Calculated properties

r2SCAN predicts that interstitial iron (Feᵢ) diffusion in β-Si₃N₄ (path: the lowest for long-range travel along one line, charge +1) (remark: the supercell may bias an open shell's anisotropy; not checked against measurements) has an Em(ΔV/V0 = -1.5%, hydrostatic strain) of 0.553 eV, an Em(ΔV/V0 = +1.5%, hydrostatic strain) of 0.521 eV, an Em at -2% biaxial (001) in-plane strain of 0.630 eV, an Em at +2% biaxial (001) in-plane strain of 0.447 eV, an Em under [100] uniaxial stress at -1% strain (most favourable orientation) of 0.524 eV and an Em under [100] uniaxial stress at +1% strain (most favourable orientation) of 0.492 eV. r2SCAN predicts that interstitial manganese (Mnᵢ) diffusion in bixbyite In₂O₃ (path: the lowest for long-range travel, charge +3) (remark: depends on the cell's size; a rival form or path lies close; the supercell may bias an open shell's anisotropy; not checked against measurements) has an Em(ΔV/V0 = -1.5%, hydrostatic strain) of 0.829 eV, an Em(ΔV/V0 = +1.5%, hydrostatic strain) of 0.660 eV, a migration energy at -2% biaxial strain in the (001) plane for the most favorable orientation of 1.023 eV, a migration energy at +2% biaxial strain in the (001) plane for the most favorable orientation of 0.740 eV, an Em under [110] uniaxial stress at -1% strain (most favourable orientation) of 0.818 eV and an Em under [110] uniaxial stress at +1% strain (most favourable orientation) of 0.745 eV. PBEsol predicts that the gold–vacancy pair moving on the cobalt sublattice in fluorite-type CoSi₂ (Fm-3m) (path: the lowest for long-range travel) (remark: not checked against measurements) has an Em(ΔV/V0 = -1.5%, hydrostatic strain) of 2.459 eV, an Em(ΔV/V0 = +1.5%, hydrostatic strain) of 2.302 eV, a migration energy at -2% biaxial strain in the (001) plane for the most favorable orientation of 2.405 eV, a migration energy at +2% biaxial strain in the (001) plane for the most favorable orientation of 2.348 eV, an Em under [100] uniaxial stress at -1% strain (most favourable orientation) of 2.397 eV and an Em under [100] uniaxial stress at +1% strain (most favourable orientation) of 2.339 eV. r2SCAN predicts that Cr migration by the interstitial mechanism in α-quartz SiO2 (P3221) (path: the lowest for long-range travel along one line, charge 0) (remark: a rival form or path lies close; the supercell may bias an open shell's anisotropy; not checked against measurements) has an Em(ΔV/V0 = -1.5%, hydrostatic strain) of 0.878 eV, an Em(ΔV/V0 = +1.5%, hydrostatic strain) of 0.959 eV, an Em at -2% biaxial (001) in-plane strain of 0.968 eV, an Em at +2% biaxial (001) in-plane strain of 0.882 eV, an Em under [100] uniaxial stress at -1% strain (most favourable orientation) of 0.924 eV and an Em under [100] uniaxial stress at +1% strain (most favourable orientation) of 0.920 eV. r2SCAN gives the nickel–vacancy pair moving on the zinc sublattice in wurtzite ZnO (P6₃mc) (path: the lowest for long-range travel within one plane, charge -2) (remark: a rival form or path lies close; the supercell may bias an open shell's anisotropy; not checked against measurements) an Em(ΔV/V0 = -1.5%, hydrostatic strain) of 0.882 eV, an Em(ΔV/V0 = +1.5%, hydrostatic strain) of 1.043 eV, an Em at -2% biaxial (001) in-plane strain of 0.826 eV, an Em at +2% biaxial (001) in-plane strain of 1.111 eV, an Em under [100] uniaxial stress at -1% strain (most favourable orientation) of 0.885 eV and an Em under [100] uniaxial stress at +1% strain (most favourable orientation) of 0.949 eV. r2SCAN gives interstitial aluminum (Alᵢ) diffusion in beta-SiC (path: the lowest for long-range travel, charge +3) (remark: not checked against measurements) an Em(ΔV/V0 = -1.5%, hydrostatic strain) of 3.089 eV, an Em(ΔV/V0 = +1.5%, hydrostatic strain) of 3.016 eV, a migration energy at -2% biaxial strain in the (001) plane for the most favorable orientation of 3.098 eV, a migration energy at +2% biaxial strain in the (001) plane for the most favorable orientation of 2.965 eV, an Em under [110] uniaxial stress at -1% strain (most favourable orientation) of 3.021 eV and an Em under [110] uniaxial stress at +1% strain (most favourable orientation) of 2.990 eV. PBEsol predicts that the germanium–vacancy pair moving on the gold sublattice in Au (Fm-3m) (path: the lowest for long-range travel) (remark: a rival form or path lies close; this method missed its lab check) has an Em(ΔV/V0 = -1.5%, hydrostatic strain) of 0.552 eV, an Em(ΔV/V0 = +1.5%, hydrostatic strain) of 0.486 eV, a migration energy at -2% biaxial strain in the (111) plane for the most favorable orientation of 0.479 eV, a migration energy at +2% biaxial strain in the (111) plane for the most favorable orientation of 0.455 eV, an Em under [100] uniaxial stress at -1% strain (most favourable orientation) of 0.505 eV and an Em under [100] uniaxial stress at +1% strain (most favourable orientation) of 0.481 eV. PBEsol gives interstitial carbon (Cᵢ) diffusion in Rh (Fm-3m) (path: the lowest for long-range travel) (remark: this method missed its lab check) an Em(ΔV/V0 = -1.5%, hydrostatic strain) of 1.908 eV, an Em(ΔV/V0 = +1.5%, hydrostatic strain) of 1.754 eV, a migration energy at -2% biaxial strain in the (111) plane for the most favorable orientation of 1.808 eV, a migration energy at +2% biaxial strain in the (111) plane for the most favorable orientation of 1.383 eV, an Em under [100] uniaxial stress at -1% strain (most favourable orientation) of 1.843 eV and an Em under [100] uniaxial stress at +1% strain (most favourable orientation) of 1.803 eV. r2SCAN predicts that interstitial arsenic (Asᵢ) diffusion in wurtzite AlN (P6₃mc) (path: the lowest for long-range travel, charge -1) (remark: a rival form or path lies close; not checked against measurements) has an Em(ΔV/V0 = -1.5%, hydrostatic strain) of 1.680 eV, an Em(ΔV/V0 = +1.5%, hydrostatic strain) of 1.643 eV, an Em at -2% biaxial (001) in-plane strain of 1.823 eV, an Em at +2% biaxial (001) in-plane strain of 1.519 eV, an Em under [100] uniaxial stress at -1% strain (most favourable orientation) of 1.602 eV and an Em under [100] uniaxial stress at +1% strain (most favourable orientation) of 1.622 eV. r2SCAN predicts that B migration by the vacancy mechanism in cubic Y2O3 (Ia-3) (path: the lowest for long-range travel, on Y's site, paired with a vacancy of Y, charge -3) (remark: a rival form or path lies close; not checked against measurements) has an Em(ΔV/V0 = -1.5%, hydrostatic strain) of 2.637 eV, an Em(ΔV/V0 = +1.5%, hydrostatic strain) of 2.521 eV, a migration energy at -2% biaxial strain in the (001) plane for the most favorable orientation of 2.520 eV, a migration energy at +2% biaxial strain in the (001) plane for the most favorable orientation of 2.207 eV, an Em under [110] uniaxial stress at -1% strain (most favourable orientation) of 2.601 eV and an Em under [110] uniaxial stress at +1% strain (most favourable orientation) of 2.485 eV. r2SCAN gives interstitial magnesium (Mgᵢ) diffusion in CuAu-I ordered GaInAs₂ (an ordered alloy, path: the lowest for long-range travel within one plane, charge +2) (remark: a rival form or path lies close; not checked against measurements) an Em(ΔV/V0 = -1.5%, hydrostatic strain) of 0.890 eV, an Em(ΔV/V0 = +1.5%, hydrostatic strain) of 0.851 eV, an Em at -2% biaxial (001) in-plane strain of 0.901 eV, an Em at +2% biaxial (001) in-plane strain of 0.828 eV, a migration energy at -1% strain under uniaxial stress along [100] of the tetragonal cell, most favorable orientation of 0.872 eV and a migration energy at +1% strain under uniaxial stress along [100] of the tetragonal cell, most favorable orientation of 0.855 eV. r2SCAN predicts that interstitial iron (Feᵢ) diffusion in m-HfO₂ (path: the lowest for long-range travel, charge +3) (remark: a change of spin could lower the barrier; a rival form or path lies close; the supercell may bias an open shell's anisotropy; a doubtful electronic state; not checked against measurements) has an Em(ΔV/V0 = -1.5%, hydrostatic strain) of 3.568 eV, an Em(ΔV/V0 = +1.5%, hydrostatic strain) of 3.284 eV, an Em at -2% biaxial (001) in-plane strain of 3.328 eV, an activation energy for migration with uniaxial stress along [100] giving -1% strain of 3.394 eV and an activation energy for migration with uniaxial stress along [100] giving +1% strain of 3.456 eV.